At the Boltzmann equation in PET-MAD (on a structure that the potential relaxed and DFT didn't) level, RbNaO (P4/nmm) (temperature: 300) shows an average lattice thermal conductivity at 300 K from the Boltzmann transport equation with a machine-learned potential of 1.80 W/m·K, a MLIP-BTE lattice thermal conductivity κL in the best-conducting direction at 300 K of 2.20 W/m·K, a lattice contribution to the thermal conductivity at 300 K, minimized over direction (Boltzmann equation, ML interatomic potential) of 1.10 W/m·K, a κL anisotropy (max/min) at 300 K from the phonon BTE with an ML potential of 2.08, an average isotopically pure lattice thermal conductivity at 300 K (BTE, machine-learning potential) of 1.80 W/m·K and an average phonon linewidth-to-frequency ratio at 300 K from the Boltzmann transport equation with a machine-learned interatomic potential of 5.6 %.